Calculated properties

An O atom (bonded to C; one of 3 alike) of intact adsorbed dicobalt hexacarbonyl tert-butylacetylene on pristine (-111) facet of m-HfO2 (coverage 0.76 per nm²) was studied in PBEsol ΔSCF on r2SCAN+rVV10 geometries (remark: not checked against measurements; at best metastable, as a reacted form is lower; less sure, as electrons probably drifted into a level that the hole pulls down), where its core-level O 1s binding-energy shift (relative to O bonded to C in gaseous CCTBA) equals -1.36 eV.
Within HSE06, a manganese-for-hafnium substitution in hafnium zirconate (Pc, #7) (polar orthorhombic phase, Hf and Zr in alternate (001) planes, charge -1, spin 2, about C1 symmetry, nucleus: O with 1 Mn at 1.97 Å, 1 Hf at 2.07 Å and 1 Zr at 2.20 Å, 1.97 Å from the atom with the most spin) is found to have a smallest-magnitude principal value of the ¹⁷O hyperfine tensor of -1.30 MHz, a ¹⁷O principal hyperfine coupling constant (middle by magnitude) of -2.26 MHz, a ¹⁷O HFC principal value Aii (greatest in magnitude) of 4.25 MHz and a core correction A1c to the ¹⁷O Fermi-contact hyperfine coupling of -0.91 MHz.
Ga on As's site next to N on As's site in zinc-blende GaAs (F-43m) (charge -1, spin 1/2, about C1 symmetry, nucleus: Ga with 1 N at 2.07 Å, 1 Ga at 2.43 Å and 2 As at 2.56 to 2.59 Å, 2.43 Å from the atom with the most spin) was studied in PBEsol on HSE06 geometries (remark: the isotropic part lacks core polarization), where its ⁶⁹Ga isotropic hyperfine coupling equals 68.1 MHz and its Ga-69 dipolar hyperfine constant A_dip (A∥ = A_iso + 2A_dip) equals 8.44 MHz.
Within B2GP-PLYP-D3(BJ)//ωB97X-D3(BJ), the gas-phase dissociation BMe2(SiMe3) → BMe(SiMe3) + CH3 (remark: not checked against measurements) is found to have a bond dissociation energy at 0 K of 4.15 eV.
An O atom (in C2H6ClO3Si; bonded to 2 O) of the adsorbed product of the step O-SiMe2Cl* + O3 → O-SiMeCl(OOOMe)* (earlier: SiMe2Cl2 binds at O-H and loses Cl as HCl) on hydroxylated α-cristobalite SiO2(101) (single silanols, 4.9 OH/nm²) (coverage 0.61 per nm²) was studied in r2SCAN ΔSCF on r2SCAN+rVV10 geometries (remark: its lab check passed, but had no case like this; the product may have lower forms; less sure, as electrons probably drifted into a level that the hole pulls down), where its O 1s BE (vs. E_vac of the adsorbate-free surface, one-point calibration to experiment) equals 540.93 eV, its ΔBE(O 1s) vs. the substrate peak equals 2.96 eV and its final-state term of ΔEB(O 1s) relative to the substrate peak equals -0.49 eV.
A cadmium-for-aluminum substitution in TiAlN2 (I4_1/amd, #141) (an ordered alloy) was studied in PBEsol on r2SCAN geometries (remark: not checked against measurements), where its heat of solution of cadmium (references: bulk Cd and bulk Al) equals 4.81 eV.
Within RPBE//rev-vdW-DF2, atomic Pt adsorbed on Si-terminated PtSi(011) (axes b < a < c) precovered with 5.1 Cl per nm² (1.58 nm² cell) (remark: the same calculation in rev-vdW-DF2 missed its lab check on clean surfaces; the surface itself rearranges) is found to have a formation energy against Pt(s) of 0.96 eV and a shift in adsorption energy vs. the clean surface (positive if weaker) of 0.54 eV.
Within HISS, interstitial O near the interface of SiO2 on Si0.75Ge0.25(001) strained to Si (1.8 Å into the Si0.75Ge0.25 from interface 1, bonded to 2 Si at charge 0, bonded to 2 Si at charge -2) (remark: one site in one model; one charge is only metastable; its rebonding leaves an atom further out short of a bond; the defect moves or rebonds away from this site; its depth differs with its charge; the same calculation in HSE06 missed its lab check) is found to have an Et − Ev (0/-1), Si0.75Ge0.25 of 4.26 eV.
Within r2SCAN+rVV10, Sb-substituted wurtzite AlN (4.17% cation-site substitution) (stress-free, one quasi-random Al46Sb2N48 cell, uniform polarization reversal through the layered hexagonal structure) (remark: not checked against measurements) is found to have an energy of the switched state referenced to the as-built state, dopants staying on the same sites of -0.3 meV per formula unit and a half of the polarisation reversal 2P_s along the c-axis of 126.7 μC cm⁻².
Within HSE06 on r2SCAN geometries, an O atom (bonded to 1 In, 1 Ga and 1 Zn; 2.93 Å from the defect) at interstitial H (charge +1; as a hydroxyl; nearest metals Zn at 2.4 Å, In at 2.6 Å, Zn at 2.8 Å, Ga at 3.2 Å and Ga at 3.4 Å) in amorphous indium gallium zinc oxide with an atomic ratio of In:Ga:Zn = 3:2:1 (remark: such values missed their lab check; a learned potential made the glass) is found to have an oxygen-17 quadrupolar coupling C_Q of 5.35 MHz.
Within DD-r2SCAN, Y on Al's site next to a vacancy of O in alpha-Al2O3 (R-3c) (net spin 0 μB at charge +2 and 1 μB at charge +1, in a metastable form at charge +1) (remark: such barriers missed their lab check, and real ones can be far lower) is found to have a ΔEb for e⁻ capture (Marcus), initial charge state +2 of 2.44 eV, a classical barrier to hole trapping by the defect in charge state +1, from configuration-coordinate curves of 1.87 eV and a non-radiative hole-capture barrier by Marcus theory, starting from charge state +1 of 1.68 eV.
Within r2SCAN+rVV10//rev-vdW-DF2, the reaction Ru(CH2CHCH2)2(cod)* → Ru(CH2CHCH2)(CH2CCH2)(cod)* + H* on Ru(0001) precovered with 7.5 NH per nm² (1.59 nm² cell, cod: 1,5-cyclooctadiene) (remark: the same calculation in rev-vdW-DF2 missed its lab check on clean surfaces' barriers; the layer has a lower arrangement that the search missed; any barrier to entering the layer is left out) is found to have an apparent activation energy relative to the gas-phase reactant of -0.62 eV.
hydrogen transfer to the surface (Ni(CH2CHCH2)2* → Ni(CH2CHCH2)(CH2CHCH)* + H*) on Si-terminated NiSi2(111) with an initial Si adatom density of 15.6 nm⁻² (1.15 nm² cell) was studied in optB88-vdW//rev-vdW-DF2 (remark: the same calculation in rev-vdW-DF2 missed its lab check on clean surfaces' barriers; the surface itself rearranges; the layer rearranges into a higher form than its reference, and a lower one may exist), where its activation energy from the adsorbed reactant equals 0.86 eV, its apparent activation energy relative to the gas-phase reactant equals -1.23 eV and its coverage-induced shift of the transition-state energy from its clean-surface value, both relative to the gas phase equals 0.38 eV.
An O atom (bonded to 2 In and 1 Ga; 2.64 Å from the defect) at an O vacancy (charge +2; the missing O was bonded to 2 In and 2 Ga; nearest metals Ga at 2.3 Å, Ga at 2.3 Å, In at 2.4 Å, In at 2.4 Å and In at 3.6 Å) in a-InGaO (In:Ga = 2:1) was studied in r²SCAN (remark: not checked against measurements; a learned potential made the glass; without the cell's charged background, about 0.2 eV higher per unit of positive charge; with the core hole its sign may differ), where its initial-state contribution to the O 1s binding energy shift from the average over O atoms in the defect-free film equals 0.86 eV and its initial-state oxygen 1s core-electron binding energy minus that of the same atom without the defect equals 0.64 eV.
Within rev-vdW-DF2, the reaction Rh(C2H4)2(Cp)* → Rh(cyclo[CCHCHCHCH])(C2H4)2* + H* on Rh(211) precovered with 7.9 O per nm² (1.78 nm² cell) (remark: this method missed its lab check on clean surfaces' barriers; the barrier may be too high, as the path starts above the reactants' lowest state) is found to have an apparent activation energy relative to the gas-phase reactant of -0.02 eV.
Within DD-r2SCAN, a silicon-for-boron substitution adjacent to a boron-site vacancy in zinc-blende boron nitride (in its lowest form at each charge) (remark: not checked against measurements) is found to have an algebraically smallest eigenvalue of Pij, the elastic dipole tensor, in the -2 charge state with EF at the valence-band edge (positive if the crystal expands) of 17.5 eV, an elastic dipole P_mid (intermediate eigenvalue, positive for outward expansion of the crystal), charge -2, EF = VBM of 24.5 eV and a highest principal component of the elastic dipole tensor, P_max (charge state -2, Fermi level at the valence band maximum, positive for expansion of the host) of 27.8 eV.